First-principles data

V_Si near the nitrided SiO2/4H-SiC interface on the polar faces, 3.2 Å into the 4H-SiC from interface 1, the Si face, (0001), of 4H-SiC against nitrided SiO2, at a site bonded to 4 C by HISS (remark: one site in one model; the defect moves or rebonds away from this site; its rebonding leaves an atom further out short of a bond; a broken-symmetry spin state; the same calculation in HSE06 missed its lab check) => transition level above valence band of 4H-SiC (+1/0) 2.10 eV